DFT results

- Ni (space group #225), atomic O adsorbate on the (111)-oriented surface, surface: vicinal (557) (no reconstruction), step: type A (close-packed, square microfacet), terrace width: 12.0 Å, coverage: 1 O per 7.3 Å of step, site: terrace-center fcc, coordination: 3 terrace Ni: RPBE on rescaled PBEsol geometries O site moment, m(O) 0.1 Bohr magnetons